DFT results

SiC [F-43m, #216], interstitial aluminum at the 90° Shockley partial with an silicon core, Burgers vector 1/6⟨112⟩, line along ⟨110⟩, glide plane (111), core structure: glide set, with the double-period reconstruction, one defect per 12.3 Å of line
functional: HSE06 on r2SCAN geometries
remark: the same calculation in r2SCAN missed its lab check in Si
defect–dislocation binding energy at E<sub>F</sub> = E<sub>V</sub> + 0.64 eV, positive for attraction: 0.89 eV
defect–dislocation binding energy at E<sub>F</sub> = E<sub>V</sub> + 2.23 eV, positive for attraction: 3.13 eV